DFT results

Within one-shot HSE06 on r2SCAN+rVV10 orbitals and geometries, an unsupported (001) nanosheet comprising 5 cationic layers of antipolar Pbca-Hf0.5Zr0.5O2 (indexed on a 10.0 × 5.2 × 5.1 Å cell, Hf and Zr in alternate planes, bare) (remark: this method missed its lab check; the k-mesh can miss a band edge) is found to have a bulk-referenced ionization potential (average of the two surfaces) of 8.11 eV.